According to r2SCAN+rVV10, Fr2RbBiCl6 in P21/c has a francium electric field gradient (V_zz) of 6.80 ×10²¹ V/m², a quadrupole asymmetry parameter for francium of 0.92, a rubidium electric field gradient (V_zz) of -1.08 ×10²¹ V/m², a quadrupole asymmetry parameter for rubidium of 0.78, an unsigned quadrupole coupling constant (QCC) of Rb of 3.50 MHz and a highest Rb NQR frequency of 1.92 MHz.